Simulation summary

With r²SCAN+rVV10, we obtain for F-covered Rh(100) at a coverage of 7.0 F atoms/nm², starting from the clean surface (1.15 nm² slab cell) (remark: its electronic state is in doubt) a mean Bader charge (added F bonded to 2 Rh) of -0.58 e and a mean F-Rh bond length (added F bonded to 2 Rh) of 2.047 Å.